BeGeN2 [#115] by a calculation of effective masses (r2SCAN on HSE06's structure, without spin-orbit coupling) => mean hole mass 0.86 mₑ, density-of-states mass of the electrons 0.45 mₑ, electron mass in the lightest direction 0.31 mₑ, electron mass in the heaviest direction 0.83 mₑ, electrons' distance to the next band at their edge 0.21 eV, density-of-states mass of the holes 0.95 mₑ
spinel MgSc2Se4 [Fd-3m] by r2SCAN+rVV10, averaged at 300 K => mean hole mass 0.83 mₑ
perovskite barium zirconium trisulfide by r2SCAN+rVV10, averaged at 300 K => mean hole mass 1.69 mₑ
stannite Cu2ZnSiTe4 [I-42m] by r2SCAN+rVV10, averaged at 300 K => mean hole mass 0.42 mₑ
SrAgP [#194] by r2SCAN, averaged at 300 K => mean hole mass 0.20 mₑ
CsAgTe [#194] by r2SCAN+rVV10, averaged at 300 K => mean hole mass 0.39 mₑ
CdGa2SiAs4 [#121] by a calculation of effective masses (r2SCAN on HSE06's structure, without spin-orbit coupling) => mean hole mass 0.36 mₑ, density-of-states mass of the electrons 0.06 mₑ, electron mass in the lightest direction 0.06 mₑ, electron mass in the heaviest direction 0.07 mₑ, electrons' distance to the next band at their edge 0.87 eV, density-of-states mass of the holes 0.44 mₑ
CsLaGeTe4 [#4] by r2SCAN+rVV10, averaged at 300 K => mean hole mass 0.61 mₑ
half-Heusler HfCoSb [F-43m] by r2SCAN, averaged at 300 K => mean hole mass 1.21 mₑ
rock-salt manganous sulfide by r2SCAN, averaged at 300 K => mean hole mass 0.44 mₑ
SnGeI4 [P21/m] by r2SCAN, averaged at 300 K => mean hole mass 0.65 mₑ
KBiTe2 [R-3m] by r2SCAN, averaged at 300 K => mean hole mass 1.371 mₑ
silver thioaluminate [#115] by r2SCAN, averaged at 300 K => mean hole mass 1.67 mₑ
SrMnSbF [P4/nmm] by r2SCAN, averaged at 300 K => mean hole mass 0.56 mₑ
GaSeCl [#58] by r2SCAN+rVV10, averaged at 300 K => mean hole mass 2.26 mₑ
GaSiSe3 [#148] by a calculation of effective masses (r2SCAN on HSE06+D3's structure, without spin-orbit coupling) => mean hole mass 0.72 mₑ, density-of-states mass of the electrons 0.95 mₑ, electron mass in the lightest direction 0.32 mₑ, electron mass in the heaviest direction 0.93 mₑ, electrons' distance to the next band at their edge 0.62 eV, density-of-states mass of the holes 1.63 mₑ
ordered Sr0.5Ca0.5SnO3 [#44] by a calculation of effective masses (r2SCAN on HSE06's structure, without spin-orbit coupling) => mean hole mass 2.22 mₑ, density-of-states mass of the electrons 0.37 mₑ, electron mass in the lightest direction 0.32 mₑ, electron mass in the heaviest direction 0.42 mₑ, electrons' distance to the next band at their edge 3.53 eV, density-of-states mass of the holes 4.84 mₑ
GaAsO4 [I-4] by a calculation of effective masses (r2SCAN on HSE06's structure, without spin-orbit coupling) => mean hole mass 9.20 mₑ, density-of-states mass of the electrons 0.51 mₑ, electron mass in the lightest direction 0.48 mₑ, electron mass in the heaviest direction 0.54 mₑ, electrons' distance to the next band at their edge 4.54 eV, density-of-states mass of the holes 16.12 mₑ
Rb2TlAgBr6 [P21/c] by r2SCAN+rVV10, averaged at 300 K => mean hole mass 0.86 mₑ
YZn3N3 [#176] by a calculation of effective masses (r2SCAN on HSE06's structure, without spin-orbit coupling) => mean hole mass 0.41 mₑ, density-of-states mass of the electrons 0.25 mₑ, electron mass in the lightest direction 0.20 mₑ, electron mass in the heaviest direction 0.31 mₑ, electrons' distance to the next band at their edge 0.78 eV, density-of-states mass of the holes 0.62 mₑ
octalithium stannate [#8] by a calculation of effective masses (r2SCAN on HSE06's structure, without spin-orbit coupling) => mean hole mass 4.20 mₑ, density-of-states mass of the electrons 0.62 mₑ, electron mass in the lightest direction 0.59 mₑ, electron mass in the heaviest direction 0.66 mₑ, electrons' distance to the next band at their edge 3.88 eV, density-of-states mass of the holes 5.89 mₑ
In3Si2H2S3 [#11] by r2SCAN+rVV10, averaged at 300 K => mean hole mass 0.37 mₑ
Sn3Te2I2 [#166] by r2SCAN+rVV10, averaged at 300 K => mean hole mass 0.18 mₑ
In2TeSe2 [#8] by PBE, averaged at 300 K => mean hole mass 1.55 mₑ
Ba2TaN3 [#15] by r2SCAN, averaged at 300 K => mean hole mass 3.26 mₑ
BaAu2S2 [I41/amd] by r2SCAN+rVV10, averaged at 300 K => mean hole mass 0.79 mₑ
GaBN2 [R-3m] by r2SCAN, averaged at 300 K => mean hole mass 0.774 mₑ
LiGa2SbO6 [#146] by r2SCAN, averaged at 300 K => mean hole mass 2.81 mₑ
AlGeTe [#166] by r2SCAN+D4, averaged at 300 K => mean hole mass 0.36 mₑ
beta-BiI [C2/m] by r2SCAN, averaged at 300 K => mean hole mass 0.65 mₑ
cuprite-type disilver oxide by r2SCAN, averaged at 300 K => mean hole mass 1.13 mₑ
ScTeCl [Cmcm] by r2SCAN, averaged at 300 K => mean hole mass 0.36 mₑ